Calculated properties

Compound  Symmetry  System  Theory  Remark  Result
BaIrH6 (barium iridium hydride)  #166  -  v2-sregTM  -  calculated band gap Eg 0.0 eV
SrRuCoAs2 (strontium ruthenium cobalt arsenide)  #119  -  r2SCAN  -  lattice parameter a 3.968 angstrom; c 12.12 angstrom; D_calc 6.920 g/cm^3; mean NN distance 2.555 angstrom
intermetallic TaVWRu  #99  -  LDA  -  density of states within about 0.2 eV of the Fermi energy 0.515 states/eV per atom; average band velocity magnitude at EF 3.400 10⁵ m/s
AgInO8S2  #12  -  SevenNet-0 (machine-learned potential)  -  cell volume per atom 14 Å3/atom
Cu2Bi2O2SSe  P4mm  -  r2SCAN+D3(BJ)  -  harmonic average of the effective mass of holes over crystal directions 0.647 m_0
ordered Cd0.5Hg0.5Se0.5S0.5  #9  -  Stillinger-Weber (force field)  -  speed of sound (shear waves, polycrystal) 2.050 km s⁻¹; elastic Debye temperature θD 228.8 K
YSi2TaS8  I-4m2  -  r2SCAN  -  formation enthalpy -1.0 eV/atom
β-Cu3Ti  -  ε_[010] = -3%, uniaxial  r2SCAN  -  cell volume per atom 12 Å3/atom
S5SeSnTi2  #156  -  HSE06  -  calculated band gap Eg 0.3 eV
BC2Hg2  #139  -  r2SCAN  -  formation enthalpy 1.2 eV/atom
Rb2HgGeSe4  I-42m  -1% biaxial strain in the (100) plane  PBEsol  -  total energy per atom referenced to zero strain 1.003 meV atom⁻¹; mean in-plane normal stress in the tension-positive convention -0.563 GPa
LaAlCl6  Fm-3m  -  r2SCAN  doubtful  harmonic average of the effective mass of holes over crystal directions 1.853 m_0